TiTaW [P3m1], Mn_Ta defect, 1 in every 9 substituted
functional: HSE
substitution energy: 1.8 eV

Mg3HgS4 [Pmn21], Ga substituting for Mg (site 2 of 2), 1 in 12
functional: PET-OMat-S (machine-learned potential)
substitution energy: 1.9 eV

ThOPo [P4/nmm], Bi_Po defect, 1 in every 8 substituted
functional: r²SCAN
remark: doubtful: it includes the strain energy of another functional's geometry
substitution energy: 2.4 eV

V4AlC2 [Cmcm], Se_C defect, 1 in every 12 substituted
functional: r²SCAN
substitution energy: 2.6 eV

SrZn2O3 [Immm], Ga substituting for Zn, 1 in 18
functional: r2SCAN+D3(BJ)
substitution energy: 0.4 eV

tetragonal Zn2TiO4, Sn_Zn defect (6-fold site), 1 in every 8 substituted
functional: r2SCAN+rVV10
substitution energy: 2.1 eV

hexagonal Ga2S3, As_Ga defect (site 1 of 2), 1 in every 12 substituted
functional: r²SCAN
substitution energy: 2.5 eV

TiClI2 [Ama2], Hf_Ti defect, 1 in every 8 substituted
functional: r²SCAN
remark: doubtful: it includes the strain energy of another functional's geometry
substitution energy: -1.1 eV

RhNiP [P4/nmm], Cu_Ni defect, 1 in every 8 substituted
functional: r2SCAN+rVV10
remark: doubtful
substitution energy: 1.1 eV

AgCd2InSe4 [I-42m], Zn_Ag defect, 1 in every 4 substituted
functional: r²SCAN
substitution energy: 0.0 eV

ZnMoO4, Li substituting for Zn in a sheet, 1 in 6
functional: GGA-PBEsol
substitution energy: 0.6 eV

LaCu4Ga [F-43m], Zn_Cu defect, 1 in every 16 substituted
functional: GGA-PBEsol
substitution energy: 0.2 eV